Simulation summary

amorphous InGaZnO4 cooled from the melt at 270 K/ps, O atom (bonded to 2 In and 1 Zn; 3.21 Å from the defect) at an O vacancy (charge +2; the missing O was bonded to 2 In and 1 Ga; nearest metals Ga at 2.1 Å, In at 2.4 Å, In at 2.8 Å, Ga at 3.5 Å and In at 3.8 Å) by LAK on r²SCAN geometries (remark: such values missed their lab check; a learned potential made the glass; includes a lasting rearrangement of the glass; the sign means little, as η is near 1) -> nuclear quadrupole coupling constant C_Q of ¹⁷O 5.02 MHz